AlScCO (space group R-3m, #166)
functional: a learned potential, quasi-harmonic to first order, on a structure that the potential relaxed and DFT didn't
axial thermal expansivity (1/c)(dc/dT) at 300 K from an ML potential: 2.1 10⁻⁶/K

lanthanum bismuth telluride La4BiTe3 (space group I4/mmm, #139)
functional: a learned potential, quasi-harmonic to first order, on a structure that the potential relaxed and DFT didn't
axial thermal expansivity (1/c)(dc/dT) at 300 K from an ML potential: 10.9 10⁻⁶/K

Ta-Pt compound TaPt3 (space group Pmmn, #59)
functional: a learned potential, quasi-harmonic to first order, on a structure that the potential relaxed and DFT didn't
axial thermal expansivity (1/c)(dc/dT) at 300 K from an ML potential: 8.4 10⁻⁶/K

wurtzite cadmium(II) telluride
functional: a learned potential, quasi-harmonic to first order, on a structure that the potential relaxed and DFT didn't
axial thermal expansivity (1/c)(dc/dT) at 300 K from an ML potential: 4.8 10⁻⁶/K
expt.: CdTe (zincblende, F-43m): linear thermal expansion coefficient 4.9 10⁻⁶/K (average)

AlZnSbTe (space group R3m, #160)
functional: a learned potential, quasi-harmonic to first order, on a structure that the potential relaxed and DFT didn't
axial thermal expansivity (1/c)(dc/dT) at 300 K from an ML potential: 6.3 10⁻⁶/K